crystal & functional & remark & hopping diffusion barrier in the easiest direction [eV] \\
\hline
a single Zr adatom on Al(111) & r²SCAN+rVV10 & this method missed its lab check on barriers & 0.112 \\